Crystal, Symmetry, Case, Theory, Result
Ag₂CdGeTe₃Se, Cm, "Ag vacancy (V_Ag), in the growth that favours it most", r2SCAN+rVV10 with HSE06 band edges, formation energy with Fermi level at valence band top (charge 0) 0.42 eV; formation energy with Fermi level at valence band top (charge -1) 0.46 eV
Ba₆Ni₅O₁₅, R32, -, r2SCAN+U, nearest neighbours (Ni–O) 1.83 Å; nearest neighbours (Ba–O) 2.57 Å
CdZn4Te4Se, Imm2, "Li on Zn's site, site 4d at 0 0.4 0.03, in the growth that favours it most", r2SCAN+rVV10 with HSE06 band edges, formation energy with Fermi level in mid gap 0.02 eV
CoP₂, P2₁/c, "Ge atom occupying a P lattice site (Ge_P), site 4e at 0.34 0.63 0.13, in the growth that favours it most", r2SCAN with HSE06 band edges, formation energy with Fermi level at valence band top (charge 0) 1.09 eV; formation energy with Fermi level at valence band top (charge -1) 1.10 eV